First-principles data

Formula; Symmetry; Case; Theory; Remark; Result
Al7BN8; Cm; Ag on B's site, an ordered alloy; r²SCAN with HSE06 band edges; "less sure for a partly filled d or f shell; the host's gap may be too narrow"; "(+1/0) defect level above the top of the valence band 0.83 eV; (+1/0) defect level below the bottom of the conduction band 4.25 eV; (0/−1) defect level above the top of the valence band 1.44 eV; (0/−1) defect level below the bottom of the conduction band 3.65 eV; (−1/−2) defect level above the top of the valence band 2.27 eV; (−1/−2) defect level below the bottom of the conduction band 2.82 eV"
amorphous Ga-Zn oxide (Ga:Zn = 2:1); -; "O vacancy holding one H (charge 0; as H on metal; the missing O was bonded to 2 Ga and 1 Zn; nearest metals Ga at 1.7 Å, Ga at 1.9 Å, Zn at 2.0 Å, Zn at 3.1 Å and Ga at 3.3 Å)"; r²SCAN; "not checked against measurements; a learned potential made the glass; it may ionize in a larger cell; this form is never the stable one in HSE06"; "RMS field spread σ_B of the whole In, Ga and H EPR hyperfine pattern about its center of gravity 118.7 mT; standard deviation of the full EPR spectrum due to In, Ga and H hyperfine splittings excluding the largest-contributing nucleus 9.9 mT; participation ratio P of the spin distribution (~170-atom cell, whole cell = 1) 0.026"